Simulation summary

crystal; symmetry; system; theory; magnetic ions' share of the states at the poorer edge of the gap by DMFT, taken as 0 if there is no gap or a wide band sets it [%]
Ni₆RuZn; Fm-3m; double counting: fixed, kelvin: 600; r2SCAN+DMFT at 600 K with a fixed double counting; 0.00
Ti₉O₁₇; Cm; u: 4.6, double counting: fixed, kelvin: 600; r2SCAN+DMFT at 600 K with U = 4.6 eV and a fixed double counting; 0.00